Computed values

* Ti6RhGa5 in Immm, #71: DFT (r2SCAN) electrons per atom (filled shells, Ga 4p) 2.5, band centre from the Fermi level (filled shells, Ga 4p) -3.21 eV
* VRhPd in Cmcm, #63: DFT (r2SCAN) electrons per atom (filled shells, V 3d) 3.8, band centre from the Fermi level (filled shells, V 3d) -2.03 eV, electrons per atom (filled shells, Rh 4d) 8.2, band centre from the Fermi level (filled shells, Rh 4d) -3.04 eV, electrons per atom (filled shells, Pd 4d) 9.2, band centre from the Fermi level (filled shells, Pd 4d) -3.42 eV
* Rb3Tl3ZnF8 in R-3m, #166: DFT (r2SCAN) electrons per atom (filled shells, Rb 4p) 6.0, band centre from the valence band top (filled shells, Rb 4p) -8.64 eV, electrons per atom (filled shells, Tl 6s) 1.8, band centre from the valence band top (filled shells, Tl 6s) -2.44 eV, electrons per atom (filled shells, Tl 6p) 0.5, band centre from the valence band top (filled shells, Tl 6p) -2.65 eV
* Y2PtIn in P4/mmm, #123: DFT (r2SCAN) electrons per atom (filled shells, Y 4d) 2.0, band centre from the Fermi level (filled shells, Y 4d) -2.60 eV, electrons per atom (filled shells, Pt 5d) 9.0, band centre from the Fermi level (filled shells, Pt 5d) -3.52 eV, electrons per atom (filled shells, In 5s) 1.2, band centre from the Fermi level (filled shells, In 5s) -5.72 eV
* LuGaTeO6 in P312: DFT (r2SCAN) electrons per atom (filled shells, Ga 4p) 0.7, band centre from the valence band top (filled shells, Ga 4p) -3.45 eV, electrons per atom (filled shells, Te 5s) 0.7, band centre from the valence band top (filled shells, Te 5s) -8.95 eV, electrons per atom (filled shells, Te 5p) 1.2, band centre from the valence band top (filled shells, Te 5p) -5.00 eV
* MgTi2In3 in P4/mmm: DFT (r2SCAN) electrons per atom (filled shells, Ti 3d) 2.9, band centre from the Fermi level (filled shells, Ti 3d) -1.25 eV, electrons per atom (filled shells, In 5s) 1.2, band centre from the Fermi level (filled shells, In 5s) -6.06 eV, electrons per atom (filled shells, In 5p) 2.6, band centre from the Fermi level (filled shells, In 5p) -3.10 eV
* ErCoGe2 in Cmcm, #63: DFT (r2SCAN) electrons per atom (filled shells, Ge 4p) 2.9, band centre from the Fermi level (filled shells, Ge 4p) -3.63 eV
* Ca2IrC2 in P-3m1, #164: DFT (r2SCAN) electrons per atom (filled shells, Ir 5d) 8.3, band centre from the Fermi level (filled shells, Ir 5d) -3.11 eV, electrons per atom (filled shells, C 2p) 3.5, band centre from the Fermi level (filled shells, C 2p) -5.80 eV
* ZrNi5P in P4/mmm, #123: DFT (r2SCAN) electrons per atom (filled shells, Zr 4d) 3.2, band centre from the Fermi level (filled shells, Zr 4d) -3.36 eV, electrons per atom (filled shells, Ni 3d) 8.8, band centre from the Fermi level (filled shells, Ni 3d) -2.47 eV, electrons per atom (filled shells, P 3p) 3.9, band centre from the Fermi level (filled shells, P 3p) -5.81 eV
* Th2PuP3 in Immm, #71: DFT (r2SCAN) electrons per atom (filled shells, P 3p) 3.6, band centre from the Fermi level (filled shells, P 3p) -2.99 eV
* LiEuGe2 in Pnma, #62: DFT (r2SCAN) electrons per atom (filled shells, Ge 4p) 3.0, band centre from the Fermi level (filled shells, Ge 4p) -2.39 eV
* Sr2Pd5As4 in Fmmm, #69: DFT (r2SCAN) electrons per atom (filled shells, Pd 4d) 9.3, band centre from the Fermi level (filled shells, Pd 4d) -3.32 eV, electrons per atom (filled shells, As 4s) 1.7, band centre from the Fermi level (filled shells, As 4s) -11.53 eV, electrons per atom (filled shells, As 4p) 3.8, band centre from the Fermi level (filled shells, As 4p) -3.69 eV
* NiPt3Ag2 in P-3m1, #164: DFT (r2SCAN) electrons per atom (filled shells, Ni 3d) 8.6, band centre from the Fermi level (filled shells, Ni 3d) -2.48 eV, electrons per atom (filled shells, Pt 5d) 9.1, band centre from the Fermi level (filled shells, Pt 5d) -3.27 eV, electrons per atom (filled shells, Ag 4d) 9.8, band centre from the Fermi level (filled shells, Ag 4d) -4.72 eV
* CsLiBr2 in P4/nmm, #129: r2SCAN+rVV10 electrons per atom (filled shells, Cs 5p) 6.0, band centre from the valence band top (filled shells, Cs 5p) -6.62 eV, electrons per atom (filled shells, Br 4p) 5.8, band centre from the valence band top (filled shells, Br 4p) -1.07 eV
* LaPdAlSi2 in I-4m2, #119: DFT (r2SCAN) electrons per atom (filled shells, La 5d) 2.4, band centre from the Fermi level (filled shells, La 5d) -3.13 eV, electrons per atom (filled shells, La 4f) 0.2, band centre from the Fermi level (filled shells, La 4f) -2.21 eV, electrons per atom (filled shells, Pd 4d) 9.2, band centre from the Fermi level (filled shells, Pd 4d) -4.24 eV
* Sr4Hf3O10 in I4/mmm: DFT (r2SCAN) electrons per atom (filled shells, Hf 5d) 1.8, band centre from the valence band top (filled shells, Hf 5d) -2.97 eV, electrons per atom (filled shells, O 2p) 5.1, band centre from the valence band top (filled shells, O 2p) -1.79 eV
* EuNi5In in R-3m, #166: DFT (r2SCAN) electrons per atom (filled shells, In 5s) 1.2, band centre from the Fermi level (filled shells, In 5s) -6.33 eV, electrons per atom (filled shells, In 5p) 2.2, band centre from the Fermi level (filled shells, In 5p) -3.21 eV
* Tl3La(BO3)4 in R32, #155: DFT (r2SCAN) electrons per atom (filled shells, Tl 6s) 0.7, band centre from the valence band top (filled shells, Tl 6s) -6.06 eV, electrons per atom (filled shells, Tl 6p) 0.7, band centre from the valence band top (filled shells, Tl 6p) -3.94 eV, electrons per atom (filled shells, La 5d) 1.0, band centre from the valence band top (filled shells, La 5d) -3.22 eV
* KCoMoCl6 in C2: r2SCAN+U+rVV10 electrons per atom (filled shells, K 3p) 6.0, band centre from the valence band top (filled shells, K 3p) -11.95 eV, electrons per atom (filled shells, Co 3d) 7.2, band centre from the valence band top (filled shells, Co 3d) -3.22 eV, electrons per atom (filled shells, Mo 4d) 4.5, band centre from the valence band top (filled shells, Mo 4d) -2.58 eV
* La6In5Ge in Cmmm, #65: DFT (r2SCAN) electrons per atom (filled shells, La 5d) 2.2, band centre from the Fermi level (filled shells, La 5d) -1.80 eV, electrons per atom (filled shells, La 4f) 0.1, band centre from the Fermi level (filled shells, La 4f) -1.05 eV, electrons per atom (filled shells, In 5s) 1.2, band centre from the Fermi level (filled shells, In 5s) -5.37 eV
* Au3InGa2 in P21/m: DFT (r2SCAN) electrons per atom (filled shells, Ga 4s) 1.4, band centre from the Fermi level (filled shells, Ga 4s) -6.38 eV, electrons per atom (filled shells, Ga 4p) 2.2, band centre from the Fermi level (filled shells, Ga 4p) -3.88 eV
* La2CoNi3P4 in P-4m2: DFT (r2SCAN) electrons per atom (filled shells, La 5d) 2.4, electrons per atom (filled shells, La 4f) 0.2, band centre from the Fermi level (filled shells, La 4f) -2.15 eV, electrons per atom (filled shells, Co 3d) 7.8, band centre from the Fermi level (filled shells, Co 3d) -2.23 eV, electrons per atom (filled shells, Ni 3d) 8.8
* Ca5Zn4Sn in P4/mmm: DFT (r2SCAN) electrons per atom (filled shells, Zn 3d) 10, band centre from the Fermi level (filled shells, Zn 3d) -7.17 eV, electrons per atom (filled shells, Sn 5s) 1.8, band centre from the Fermi level (filled shells, Sn 5s) -7.10 eV, electrons per atom (filled shells, Sn 5p) 3.6, band centre from the Fermi level (filled shells, Sn 5p) -1.93 eV
* Na10Mn2O9 in P-1, #2: r2SCAN+U electrons per atom (filled shells, Mn 3d) 4.9, band centre from the valence band top (filled shells, Mn 3d) -4.34 eV, electrons per atom (filled shells, O 2p) 5.2, band centre from the valence band top (filled shells, O 2p) -2.89 eV
* Al2VO4(OH)3 in C2/m, #12: DFT (r2SCAN) electrons per atom (filled shells, Al 3p) 0.7, band centre from the valence band top (filled shells, Al 3p) -3.69 eV, electrons per atom (filled shells, V 3d) 2.9, band centre from the valence band top (filled shells, V 3d) -3.11 eV, electrons per atom (filled shells, O 2p) 5.0, band centre from the valence band top (filled shells, O 2p) -2.50 eV
* MgNbTeO6 in P-31c, #163: DFT (r2SCAN) electrons per atom (filled shells, O 2p) 5.0, band centre from the Fermi level (filled shells, O 2p) -4.66 eV
* CsNpF6 in R-3, #148: r2SCAN+U electrons per atom (filled shells, F 2p) 5.4, band centre from the valence band top (filled shells, F 2p) -3.27 eV
* Ca2NiCu3Sn4 in P-4m2: DFT (r2SCAN) electrons per atom (filled shells, Ni 3d) 9.0, band centre from the Fermi level (filled shells, Ni 3d) -1.65 eV, electrons per atom (filled shells, Cu 3d) 9.8, band centre from the Fermi level (filled shells, Cu 3d) -3.42 eV, electrons per atom (filled shells, Sn 5s) 1.6, band centre from the Fermi level (filled shells, Sn 5s) -7.61 eV
* Ca8PtAg2 in Cm, #8: DFT (r2SCAN) electrons per atom (filled shells, Pt 5d) 9.5, band centre from the Fermi level (filled shells, Pt 5d) -3.22 eV, electrons per atom (filled shells, Ag 4d) 9.9, band centre from the Fermi level (filled shells, Ag 4d) -5.08 eV
* Sc(SeH)Se in Pmn21, #31: r2SCAN+rVV10 electrons per atom (filled shells, Sc 3d) 1.6, electrons per atom (filled shells, H 1s) 0.6, band centre from the valence band top (filled shells, H 1s) -4.85 eV, electrons per atom (filled shells, Se 4p) 4.7, band centre from the valence band top (filled shells, Se 4p) -2.55 eV
* Mn2Au8In in C2/m, #12: DFT (r2SCAN) electrons per atom (filled shells, Mn 3d) 5.4, band centre from the Fermi level (filled shells, Mn 3d) -3.60 eV, electrons per atom (filled shells, Au 5d) 9.7, band centre from the Fermi level (filled shells, Au 5d) -4.75 eV, electrons per atom (filled shells, In 5s) 1.4, band centre from the Fermi level (filled shells, In 5s) -6.06 eV
* Na3La2(BO3)3 in Amm2, #38: DFT (r2SCAN) electrons per atom (filled shells, O 2p) 4.9, band centre from the valence band top (filled shells, O 2p) -2.19 eV